Simulation summary

- Sc5Si2Sb in Fmmm, Ti_Sc (9-fold site), 1 in 20: r2SCAN meta-GGA D(E) averaged from about 0.4 eV below to about 0.4 eV above EF 0.825 states/eV per atom, spin polarization near EF 29.65 %, total spin moment per cell 10.12 μB, max. atomic spin moment ms 1.118 μB
- InPd3 in Pm-3m: HSE12 D(E) averaged from about 0.4 eV below to about 0.4 eV above EF 0.414 states/eV per atom
- Hf3Ti5Si8 in Pm, Ga substituting for Si (site 4 of 8), 1 in 16: r2SCAN meta-GGA D(E) averaged from about 0.4 eV below to about 0.4 eV above EF 0.361 states/eV per atom
- TaBa2As3 in Cmcm, neutral As_Ta, 24-atom cell: r2SCAN+D3(BJ)-ATM D(E) averaged from about 0.4 eV below to about 0.4 eV above EF 0.233 states/eV per atom
- LaZnAsN in P63mc: N12 D(E) averaged from about 0.4 eV below to about 0.4 eV above EF 0.841 states/eV per atom
- B11 AgTi in P4/nmm, Sb_Ti, 1 in 16: SOGGA D(E) averaged from about 0.4 eV below to about 0.4 eV above EF 0.635 states/eV per atom
- Mg2Y2Pd8Sn3Pb in Cm: r2SCAN meta-GGA D(E) averaged from about 0.4 eV below to about 0.4 eV above EF 0.400 states/eV per atom, excess enthalpy over a mechanical mixture of R-3m MgYPd4Sn2 and R-3m MgYPd4Pb2 -2.815 meV/atom
- Mo3Nb2 in P4/mmm, neutral V_Mo (site 4 of 4), 40-atom cell: BEEF-vdW D(E) averaged from about 0.4 eV below to about 0.4 eV above EF 0.714 states/eV per atom
- GaPdRuZr in I-4m2: DFT-LDA D(E) averaged from about 0.4 eV below to about 0.4 eV above EF 0.361 states/eV per atom
- CoNi2Sn4 in R-3m, Zn substituting for Ni, 1 in 8: SOGGA D(E) averaged from about 0.4 eV below to about 0.4 eV above EF 0.541 states/eV per atom
- CaPt3B in P-6m2, neutral H interstitial, 30-atom cell: DFT-LDA D(E) averaged from about 0.4 eV below to about 0.4 eV above EF 0.248 states/eV per atom
- Al3Ti9CN2 in P-3m1: DFT (PBEsol) D(E) averaged from about 0.4 eV below to about 0.4 eV above EF 0.881 states/eV per atom, excess enthalpy over a mechanical mixture of Pm-3m Ti3AlN and Pm-3m Ti3AlC -0.629 meV/atom